{"compound": "orthorhombic CsKAgBiI₅Br", "space_group": "Imm2", "method": "PBEsol", "calculated density [g/cm^3]": 4.881, "⟨d_NN⟩ [Å]": 3.118, "unit cell dimension a [Å]": 8.400, "unit cell dimension b [Å]": 8.439, "cell parameter along the c axis [Å]": 11.55, "average distance between Br and its 2 nearest neighbours [Å]": 2.805}
{"compound": "tetragonal MgPbO₂", "space_group": "P4mm", "method": "LDA", "volume [A^3/atom]": 15.8}
{"compound": "chalcopyrite CuAlS₂", "method": "rev-vdW-DF2", "calculated bandgap energy [eV]": 1.55, "lab value": "band gap = 3.5 eV (chalcopyrite, 298 K)"}
{"compound": "Lu4IrCuZn2", "space_group": "R-3m", "method": "PBEsol", "volume [A^3/atom]": 19.2}
{"compound": "tetragonal ZnO", "space_group": "P4₂/mnm", "method": "PBE", "unit cell dimension a [Å]": 5.623, "cell parameter along the c axis [Å]": 3.287, "calculated density [g/cm^3]": 5.202, "⟨d_NN⟩ [Å]": 1.971, "average distance between O and its 4 nearest neighbours [Å]": 2.006, "lab value": "ZnO (zincite, P63mc): density = 5.6 g/cm³ (synthetic)"}
{"compound": "CaCl2-type GeO₂", "system": "N-on-O substitution (N_O), under -1% of biaxial strain in the (100) plane, 1 in 16", "method": "PBEsol", "unit cell dimension a [Å]": 4.386, "unit cell dimension b [Å]": 4.527, "cell parameter along the c axis [Å]": 2.857, "average nearest-neighbor distance at the 3-coordinate dopant site [Å]": 1.913, "change in cell volume per atom [%]": 0.586}
{"compound": "trigonal In₂Ga₂SSe₃", "space_group": "P3m1", "system": "Ge-on-Ga substitution (Ge_Ga) (site 2 of 2), 1 in 8", "method": "PBE+D3", "remark": "doubtful: the moment doesn't fit the electron count, so bands are partly filled on this k-mesh", "calculated energy gap between occupied and unoccupied states [eV]": 0.000}
{"compound": "tetragonal GaAl₄As₅ (1 0 0) surface", "space_group": "I4̄", "system": "13.5 Å film", "method": "PBEsol", "CBM depth below vacuum [eV]": 4.39}
{"compound": "orthorhombic Hg₂ZnTe₃ (0 1 0) surface", "space_group": "Imm2", "system": "20.6 Å film", "method": "PBE", "CBM depth below vacuum [eV]": 4.69}
{"compound": "trigonal GaAlAs₂ (112̄0) surface", "space_group": "P3m1", "system": "8.0 Å film", "method": "HSE06@PBE", "calculated E_g^dir [eV]": 2.327}
{"compound": "monoclinic Sc₂Nb₂AuAg", "space_group": "Cm", "method": "r²SCAN", "formation energy per atom [eV/atom]": -0.12}
{"compound": "orthorhombic Cs₂Au₂Br₃Cl₃ (1 1 0) surface", "space_group": "Fmm2", "system": "4.0 Å film", "method": "PBE", "surface energy per unit area [J/m2]": 0.07}
{"compound": "monoclinic TiPdSi₂", "space_group": "P2₁/m", "method": "PBEsol", "electronic DOS in a window of about ±0.2 eV centered on the Fermi energy [states/eV per atom]": 0.359}
{"compound": "monoclinic RbNaH₂O₂", "space_group": "Pm", "system": "neutral O vacancy (V_O) (5-fold site), under +1% of biaxial strain in the (001) plane (on the ordered crystal's own axes), 36-atom cell, from the pure elements", "method": "PBE", "defect formation enthalpy ΔH_f [eV]": 3.57}
{"compound": "tetragonal Sc₂BC₂", "space_group": "I4/mmm", "method": "PBEsol", "electronic DOS in a window of about ±0.4 eV centered on the Fermi energy [states/eV per atom]": 0.359}
{"compound": "cubic Be₄Se₃S", "space_group": "P4̄3m", "method": "optB88-vdW", "alloy formation enthalpy from the F4̄3m parent compounds BeSe and BeS [meV atom⁻¹]": 12.91}
{"compound": "rhombohedral La₂LiAg₃", "space_group": "R3̄m", "method": "vdW-DF-C09", "volume [A^3/atom]": 22.1}
{"compound": "tetragonal LaSiGeTaO₈", "space_group": "I4̄m2", "method": "PBE", "formation energy per atom [eV/atom]": -2.58}
{"compound": "SnSi2Ge3", "space_group": "I-4m2", "system": "Sb substituting for Sn, 1 in 5", "method": "PBEsol", "calculated energy gap between occupied and unoccupied states [eV]": 0.000}
{"compound": "trigonal PdTeSe (112̄0) surface", "space_group": "P3m1", "system": "3.9 Å film", "method": "r²SCAN", "calculated bandgap energy [eV]": 0.68}
{"compound": "triclinic Ga₂AlAs₃", "space_group": "P1", "system": "Ge-on-Al substitution (Ge_Al) (site 1 of 2), 1 in 4", "method": "optB88-vdW", "remark": "doubtful: it includes the strain energy of another functional's geometry", "ΔE_sub [eV]": 1.75}
{"compound": "trigonal GaInSb₂", "space_group": "P3m1", "system": "neutral Sb antisite on the In site (Sb_In), 36-atom cell", "method": "PBE+D3(BJ)", "calculated energy gap between occupied and unoccupied states [eV]": 0.000}
{"compound": "cubic GeSb (0 0 1) surface", "space_group": "Fm3̄m", "system": "11.4 Å film", "method": "PBEsol", "electronic DOS in a window of about ±0.2 eV centered on the Fermi energy [states/eV per atom]": 0.461}
{"compound": "trigonal Se", "system": "neutral Li in an interstitial position (Liᵢ), under +3% of biaxial strain in the (0001) plane, 27-atom cell", "method": "rVV10", "displacement d_max of the most displaced host atom [Å]": 0.255}